DFT results

silylated α-cristobalite SiO2(101) (OSiMe3 coverage 2.4 nm⁻², OH coverage 2.4 nm⁻²), band of the symmetric Si-C stretch of CH3 bonded to Si (mixed with the symmetric Si-O stretch of O bonded to two Si; 4 modes per cell), slab model with a cell area of 1.6 nm² / r²SCAN+rVV10 (remark: one of several forms of this termination) / average length of the stretching bonds 1.860 Å / longitudinal interatomic force constant (Cartesian IFC) of the bond 15.2 eV/Å²